When Zn₂PN₃(100) with a SrTl(110) overlayer, fit 2 is calculated with r2SCAN+rVV10, the shortest distance across is 2.54 Å and the interface dipole is -1.09 eV.